Task: estimate the r²SCAN + spin-orbit coupling + Boltzmann transport with a constant mean free path result for Ba3Sn5 (space group Cmcm) (at the r2SCAN equilibrium geometry, lattice constants ordered b < a < c) (remark: not checked against measurements).
Answer: transverse orbital magnetoresistance Δρ/ρ at Bλ = 100 T nm (averaged over three axes) 3.2 %, transverse orbital magnetoresistance Δρ/ρ at Bλ = 1000 T nm (averaged over three axes) 86 %, orbital Δρ_∥/ρ_0 averaged over three axes at Bℓ = 100 T·nm 1.3 % and orbital Δρ_∥/ρ_0 averaged over three axes at Bℓ = 1000 T·nm 25 %

Task: estimate the PBEsol + Boltzmann transport with a constant mean free path result for AsPtSr (space group P6_3/mmc) (r2SCAN-relaxed structure) (remark: not checked against measurements).
Answer: transverse orbital magnetoresistance Δρ/ρ at Bλ = 100 T nm (averaged over three axes) 0.34 %, transverse orbital magnetoresistance Δρ/ρ at Bλ = 1000 T nm (averaged over three axes) 13 %, orbital Δρ_∥/ρ_0 averaged over three axes at Bℓ = 100 T·nm 0.12 % and orbital Δρ_∥/ρ_0 averaged over three axes at Bℓ = 1000 T·nm 2.7 %

Q: What does HSE06 + Boltzmann transport with a constant mean free path give for GaNi2 (space group P6_3/mmc) (r2SCAN-relaxed structure) (remark: not checked against measurements; the lattice has imaginary phonons at 295 K in one or more functionals)?
A: The transverse orbital magnetoresistance Δρ/ρ at Bλ = 100 T nm (averaged over three axes) is 0.44 %, the transverse orbital magnetoresistance Δρ/ρ at Bλ = 1000 T nm (averaged over three axes) is 16 %, the orbital Δρ_∥/ρ_0 averaged over three axes at Bℓ = 100 T·nm is 0.17 % and the orbital Δρ_∥/ρ_0 averaged over three axes at Bℓ = 1000 T·nm is 4.4 %.

Q: What does PBEsol + Boltzmann transport with a constant mean free path give for TaNi3 (space group Pmmn) (r2SCAN structure, axes a < c < b) (remark: not checked against measurements)?
A: The transverse orbital magnetoresistance Δρ/ρ at Bλ = 100 T nm (averaged over three axes) is 1.0 %, the transverse orbital magnetoresistance Δρ/ρ at Bλ = 1000 T nm (averaged over three axes) is 31 %, the orbital Δρ_∥/ρ_0 averaged over three axes at Bℓ = 100 T·nm is 0.47 % and the orbital Δρ_∥/ρ_0 averaged over three axes at Bℓ = 1000 T·nm is 9.7 %.

Task: estimate the HSE06 + Boltzmann transport with a constant mean free path result for B2OsSc (space group Pnma) (at the r2SCAN equilibrium geometry, lattice constants ordered b < a < c) (remark: not checked against measurements).
Answer: transverse orbital magnetoresistance Δρ/ρ at Bλ = 100 T nm (averaged over three axes) 1.4 %, transverse orbital magnetoresistance Δρ/ρ at Bλ = 1000 T nm (averaged over three axes) 46 %, orbital Δρ_∥/ρ_0 averaged over three axes at Bℓ = 100 T·nm 0.98 % and orbital Δρ_∥/ρ_0 averaged over three axes at Bℓ = 1000 T·nm 19 %

Q: What does r²SCAN + Boltzmann transport with a constant mean free path give for LaNi9Si2 (space group I4_1/amd) (r2SCAN-relaxed structure) (remark: not checked against measurements)?
A: The transverse orbital magnetoresistance Δρ/ρ at Bλ = 100 T nm (averaged over three axes) is 3.2 %, the transverse orbital magnetoresistance Δρ/ρ at Bλ = 1000 T nm (averaged over three axes) is 64 %, the orbital Δρ_∥/ρ_0 averaged over three axes at Bℓ = 100 T·nm is 1.2 % and the orbital Δρ_∥/ρ_0 averaged over three axes at Bℓ = 1000 T·nm is 17 %.

Task: estimate the PBEsol + Boltzmann transport with a constant mean free path result for Pt9Cu3B5 (space group P-62m) (r2SCAN structure) (remark: not checked against measurements).
Answer: transverse orbital magnetoresistance Δρ/ρ at Bλ = 100 T nm (averaged over three axes) 1.7 %, transverse orbital magnetoresistance Δρ/ρ at Bλ = 1000 T nm (averaged over three axes) 62 %, orbital Δρ_∥/ρ_0 averaged over three axes at Bℓ = 100 T·nm 0.72 % and orbital Δρ_∥/ρ_0 averaged over three axes at Bℓ = 1000 T·nm 22 %

Task: estimate the PBEsol + Boltzmann transport with a constant mean free path result for D022 VNi3 (space group I4/mmm) (r2SCAN structure) (remark: not checked against measurements).
Answer: transverse orbital magnetoresistance Δρ/ρ at Bλ = 100 T nm (averaged over three axes) 0.24 %, transverse orbital magnetoresistance Δρ/ρ at Bλ = 1000 T nm (averaged over three axes) 13 %, orbital Δρ_∥/ρ_0 averaged over three axes at Bℓ = 100 T·nm 0.16 % and orbital Δρ_∥/ρ_0 averaged over three axes at Bℓ = 1000 T·nm 11 %

Task: estimate the r²SCAN + Boltzmann transport with a constant mean free path result for AlPt2 (space group Pmma) (relaxed using the r2SCAN functional, b the shortest axis and a the longest) (remark: not checked against measurements).
Answer: transverse orbital magnetoresistance Δρ/ρ at Bλ = 100 T nm (averaged over three axes) 3.2 %, transverse orbital magnetoresistance Δρ/ρ at Bλ = 1000 T nm (averaged over three axes) 98 %, orbital Δρ_∥/ρ_0 averaged over three axes at Bℓ = 100 T·nm 1.1 % and orbital Δρ_∥/ρ_0 averaged over three axes at Bℓ = 1000 T·nm 16 %

Task: estimate the PBEsol + Boltzmann transport with a constant mean free path result for BaPtSn3 (space group I4mm) (r2SCAN-relaxed structure) (remark: not checked against measurements).
Answer: transverse orbital magnetoresistance Δρ/ρ at Bλ = 100 T nm (averaged over three axes) 2.1 %, transverse orbital magnetoresistance Δρ/ρ at Bλ = 1000 T nm (averaged over three axes) 53 %, orbital Δρ_∥/ρ_0 averaged over three axes at Bℓ = 100 T·nm 1.1 % and orbital Δρ_∥/ρ_0 averaged over three axes at Bℓ = 1000 T·nm 18 %

Q: What does PBEsol + Boltzmann transport with a constant mean free path give for IrLaSi (space group P2_13) (r2SCAN-relaxed structure) (remark: not checked against measurements)?
A: The transverse orbital magnetoresistance Δρ/ρ at Bλ = 100 T nm (averaged over three axes) is 0.91 %, the transverse orbital magnetoresistance Δρ/ρ at Bλ = 1000 T nm (averaged over three axes) is 40 %, the orbital Δρ_∥/ρ_0 averaged over three axes at Bℓ = 100 T·nm is 0.39 % and the orbital Δρ_∥/ρ_0 averaged over three axes at Bℓ = 1000 T·nm is 9.3 %.

Q: What does PBEsol + Boltzmann transport with a constant mean free path give for Ba3Ge16Rh4 (space group I4/mmm) (r2SCAN-relaxed structure) (remark: not checked against measurements)?
A: The transverse orbital magnetoresistance Δρ/ρ at Bλ = 100 T nm (averaged over three axes) is 8.4 %, the transverse orbital magnetoresistance Δρ/ρ at Bλ = 1000 T nm (averaged over three axes) is 170 %, the orbital Δρ_∥/ρ_0 averaged over three axes at Bℓ = 100 T·nm is 3.5 % and the orbital Δρ_∥/ρ_0 averaged over three axes at Bℓ = 1000 T·nm is 39 %.

Q: What does r²SCAN + Boltzmann transport with a constant mean free path give for NbSn2 (space group Fddd) (r2SCAN-relaxed structure, a < b < c) (remark: not checked against measurements)?
A: The transverse orbital magnetoresistance Δρ/ρ at Bλ = 100 T nm (averaged over three axes) is 4.6 %, the transverse orbital magnetoresistance Δρ/ρ at Bλ = 1000 T nm (averaged over three axes) is 95 %, the orbital Δρ_∥/ρ_0 averaged over three axes at Bℓ = 100 T·nm is 1.8 % and the orbital Δρ_∥/ρ_0 averaged over three axes at Bℓ = 1000 T·nm is 25 %.

Task: estimate the LAK + Boltzmann transport with a constant mean free path result for SiSrZn (space group P6_3/mmc) (r2SCAN-relaxed structure) (remark: not checked against measurements).
Answer: transverse orbital magnetoresistance Δρ/ρ at Bλ = 100 T nm (averaged over three axes) 1.6 %, transverse orbital magnetoresistance Δρ/ρ at Bλ = 1000 T nm (averaged over three axes) 100 %, orbital Δρ_∥/ρ_0 averaged over three axes at Bℓ = 100 T·nm 0.062 % and orbital Δρ_∥/ρ_0 averaged over three axes at Bℓ = 1000 T·nm 1.8 %

Q: What does LAK + Boltzmann transport with a constant mean free path give for platinum dibismuthide (space group Pbca) (r2SCAN-relaxed structure, a < b < c) (remark: not checked against measurements; without dispersion, so weakly bound layers or chains may lie too far apart)?
A: The transverse orbital magnetoresistance Δρ/ρ at Bλ = 100 T nm (averaged over three axes) is 4.3 %, the transverse orbital magnetoresistance Δρ/ρ at Bλ = 1000 T nm (averaged over three axes) is 110 %, the orbital Δρ_∥/ρ_0 averaged over three axes at Bℓ = 100 T·nm is 1.7 % and the orbital Δρ_∥/ρ_0 averaged over three axes at Bℓ = 1000 T·nm is 24 %.

Task: estimate the LAK + Boltzmann transport with a constant mean free path result for AlHf2 (space group I4/mcm) (r2SCAN-relaxed structure) (remark: not checked against measurements).
Answer: transverse orbital magnetoresistance Δρ/ρ at Bλ = 100 T nm (averaged over three axes) 1.9 %, transverse orbital magnetoresistance Δρ/ρ at Bλ = 1000 T nm (averaged over three axes) 39 %, orbital Δρ_∥/ρ_0 averaged over three axes at Bℓ = 100 T·nm 1.1 % and orbital Δρ_∥/ρ_0 averaged over three axes at Bℓ = 1000 T·nm 18 %

Q: What does HSE06 + Boltzmann transport with a constant mean free path give for L12 Pt3Sc (space group Pm-3m) (r2SCAN-relaxed structure) (remark: not checked against measurements)?
A: The transverse orbital magnetoresistance Δρ/ρ at Bλ = 100 T nm (averaged over three axes) is 0.91 %, the transverse orbital magnetoresistance Δρ/ρ at Bλ = 1000 T nm (averaged over three axes) is 27 %, the orbital Δρ_∥/ρ_0 averaged over three axes at Bℓ = 100 T·nm is 0.67 % and the orbital Δρ_∥/ρ_0 averaged over three axes at Bℓ = 1000 T·nm is 24 %.

Q: What does PBEsol + Boltzmann transport with a constant mean free path give for C2CoLu (space group Amm2) (r2SCAN-relaxed structure, a < b < c) (remark: not checked against measurements)?
A: The transverse orbital magnetoresistance Δρ/ρ at Bλ = 100 T nm (averaged over three axes) is 0.99 %, the transverse orbital magnetoresistance Δρ/ρ at Bλ = 1000 T nm (averaged over three axes) is 33 %, the orbital Δρ_∥/ρ_0 averaged over three axes at Bℓ = 100 T·nm is 0.45 % and the orbital Δρ_∥/ρ_0 averaged over three axes at Bℓ = 1000 T·nm is 12 %.

Q: What does r²SCAN + spin-orbit coupling + Boltzmann transport with a constant mean free path give for Ge2Ni2Y (space group I4/mmm) (r2SCAN-relaxed structure) (remark: not checked against measurements)?
A: The transverse orbital magnetoresistance Δρ/ρ at Bλ = 100 T nm (averaged over three axes) is 0.85 %, the transverse orbital magnetoresistance Δρ/ρ at Bλ = 1000 T nm (averaged over three axes) is 20 %, the orbital Δρ_∥/ρ_0 averaged over three axes at Bℓ = 100 T·nm is 0.40 % and the orbital Δρ_∥/ρ_0 averaged over three axes at Bℓ = 1000 T·nm is 8.8 %.

Q: What does r²SCAN + spin-orbit coupling + Boltzmann transport with a constant mean free path give for In3Ni2 (space group P-3m1) (r2SCAN-relaxed structure) (remark: not checked against measurements)?
A: The transverse orbital magnetoresistance Δρ/ρ at Bλ = 100 T nm (averaged over three axes) is 0.88 %, the transverse orbital magnetoresistance Δρ/ρ at Bλ = 1000 T nm (averaged over three axes) is 29 %, the orbital Δρ_∥/ρ_0 averaged over three axes at Bℓ = 100 T·nm is 0.40 % and the orbital Δρ_∥/ρ_0 averaged over three axes at Bℓ = 1000 T·nm is 8.2 %.

Q: What does PBEsol + Boltzmann transport with a constant mean free path give for SnP3 (space group R-3m) (r2SCAN structure) (remark: not checked against measurements)?
A: The transverse orbital magnetoresistance Δρ/ρ at Bλ = 100 T nm (averaged over three axes) is 0.61 %, the transverse orbital magnetoresistance Δρ/ρ at Bλ = 1000 T nm (averaged over three axes) is 24 %, the orbital Δρ_∥/ρ_0 averaged over three axes at Bℓ = 100 T·nm is 0.34 % and the orbital Δρ_∥/ρ_0 averaged over three axes at Bℓ = 1000 T·nm is 15 %.

Q: What does HSE06 + Boltzmann transport with a constant mean free path give for CuLuSn (space group P6_3mc) (r2SCAN-relaxed structure) (remark: not checked against measurements)?
A: The transverse orbital magnetoresistance Δρ/ρ at Bλ = 100 T nm (averaged over three axes) is 0.97 %, the transverse orbital magnetoresistance Δρ/ρ at Bλ = 1000 T nm (averaged over three axes) is 65 %, the orbital Δρ_∥/ρ_0 averaged over three axes at Bℓ = 100 T·nm is 0.15 % and the orbital Δρ_∥/ρ_0 averaged over three axes at Bℓ = 1000 T·nm is 5.3 %.

Task: estimate the r²SCAN + spin-orbit coupling + Boltzmann transport with a constant mean free path result for Cu2Si2Sr (space group I4/mmm) (r2SCAN-relaxed structure) (remark: not checked against measurements).
Answer: transverse orbital magnetoresistance Δρ/ρ at Bλ = 100 T nm (averaged over three axes) 0.46 %, transverse orbital magnetoresistance Δρ/ρ at Bλ = 1000 T nm (averaged over three axes) 19 %, orbital Δρ_∥/ρ_0 averaged over three axes at Bℓ = 100 T·nm 0.17 % and orbital Δρ_∥/ρ_0 averaged over three axes at Bℓ = 1000 T·nm 8.2 %

Q: What does PBEsol + Boltzmann transport with a constant mean free path give for In3Pt2 (space group P-3m1) (r2SCAN-relaxed structure) (remark: not checked against measurements)?
A: The transverse orbital magnetoresistance Δρ/ρ at Bλ = 100 T nm (averaged over three axes) is 1.0 %, the transverse orbital magnetoresistance Δρ/ρ at Bλ = 1000 T nm (averaged over three axes) is 31 %, the orbital Δρ_∥/ρ_0 averaged over three axes at Bℓ = 100 T·nm is 0.52 % and the orbital Δρ_∥/ρ_0 averaged over three axes at Bℓ = 1000 T·nm is 12 %.

Task: estimate the r²SCAN + spin-orbit coupling + Boltzmann transport with a constant mean free path result for Pd3In (space group Pm-3m) (r2SCAN structure) (remark: not checked against measurements).
Answer: transverse orbital magnetoresistance Δρ/ρ at Bλ = 100 T nm (averaged over three axes) 1.1 %, transverse orbital magnetoresistance Δρ/ρ at Bλ = 1000 T nm (averaged over three axes) 36 %, orbital Δρ_∥/ρ_0 averaged over three axes at Bℓ = 100 T·nm 0.49 % and orbital Δρ_∥/ρ_0 averaged over three axes at Bℓ = 1000 T·nm 13 %

Q: What does PBEsol + Boltzmann transport with a constant mean free path give for PRuTa (space group Pnma) (at the r2SCAN equilibrium geometry, lattice constants ordered b < a < c) (remark: not checked against measurements)?
A: The transverse orbital magnetoresistance Δρ/ρ at Bλ = 100 T nm (averaged over three axes) is 1.7 %, the transverse orbital magnetoresistance Δρ/ρ at Bλ = 1000 T nm (averaged over three axes) is 60 %, the orbital Δρ_∥/ρ_0 averaged over three axes at Bℓ = 100 T·nm is 0.60 % and the orbital Δρ_∥/ρ_0 averaged over three axes at Bℓ = 1000 T·nm is 10 %.

Q: What does LAK + Boltzmann transport with a constant mean free path give for CaCu2Ge2 (space group I4/mmm) (r2SCAN structure) (remark: not checked against measurements)?
A: The transverse orbital magnetoresistance Δρ/ρ at Bλ = 100 T nm (averaged over three axes) is 0.57 %, the transverse orbital magnetoresistance Δρ/ρ at Bλ = 1000 T nm (averaged over three axes) is 21 %, the orbital Δρ_∥/ρ_0 averaged over three axes at Bℓ = 100 T·nm is 0.20 % and the orbital Δρ_∥/ρ_0 averaged over three axes at Bℓ = 1000 T·nm is 8.3 %.

Task: estimate the LAK + Boltzmann transport with a constant mean free path result for LaRh3 (space group P63/mmc) (r2SCAN structure) (remark: not checked against measurements).
Answer: transverse orbital magnetoresistance Δρ/ρ at Bλ = 100 T nm (averaged over three axes) 4.8 %, transverse orbital magnetoresistance Δρ/ρ at Bλ = 1000 T nm (averaged over three axes) 79 %, orbital Δρ_∥/ρ_0 averaged over three axes at Bℓ = 100 T·nm 2.0 % and orbital Δρ_∥/ρ_0 averaged over three axes at Bℓ = 1000 T·nm 20 %

Task: estimate the r²SCAN + spin-orbit coupling + Boltzmann transport with a constant mean free path result for La10O3Si8 (space group P6/mmm) (r2SCAN-relaxed structure) (remark: not checked against measurements).
Answer: transverse orbital magnetoresistance Δρ/ρ at Bλ = 100 T nm (averaged over three axes) 5.5 %, transverse orbital magnetoresistance Δρ/ρ at Bλ = 1000 T nm (averaged over three axes) 110 %, orbital Δρ_∥/ρ_0 averaged over three axes at Bℓ = 100 T·nm 3.1 % and orbital Δρ_∥/ρ_0 averaged over three axes at Bℓ = 1000 T·nm 35 %

Q: What does LAK + Boltzmann transport with a constant mean free path give for InRhY (space group P-62m) (r2SCAN-relaxed structure) (remark: not checked against measurements)?
A: The transverse orbital magnetoresistance Δρ/ρ at Bλ = 100 T nm (averaged over three axes) is 3.3 %, the transverse orbital magnetoresistance Δρ/ρ at Bλ = 1000 T nm (averaged over three axes) is 55 %, the orbital Δρ_∥/ρ_0 averaged over three axes at Bℓ = 100 T·nm is 2.0 % and the orbital Δρ_∥/ρ_0 averaged over three axes at Bℓ = 1000 T·nm is 30 %.

Q: What does PBEsol + Boltzmann transport with a constant mean free path give for Cs (space group P63/mmc) (r2SCAN structure) (remark: not checked against measurements)?
A: The transverse orbital magnetoresistance Δρ/ρ at Bλ = 100 T nm (averaged over three axes) is 0.30 %, the transverse orbital magnetoresistance Δρ/ρ at Bλ = 1000 T nm (averaged over three axes) is 6.5 %, the orbital Δρ_∥/ρ_0 averaged over three axes at Bℓ = 100 T·nm is 0.11 % and the orbital Δρ_∥/ρ_0 averaged over three axes at Bℓ = 1000 T·nm is 2.2 %.

Task: estimate the PBEsol + Boltzmann transport with a constant mean free path result for Nb4CoSi (space group P4/mcc) (r2SCAN structure) (remark: not checked against measurements).
Answer: transverse orbital magnetoresistance Δρ/ρ at Bλ = 100 T nm (averaged over three axes) 3.2 %, transverse orbital magnetoresistance Δρ/ρ at Bλ = 1000 T nm (averaged over three axes) 76 %, orbital Δρ_∥/ρ_0 averaged over three axes at Bℓ = 100 T·nm 1.3 % and orbital Δρ_∥/ρ_0 averaged over three axes at Bℓ = 1000 T·nm 24 %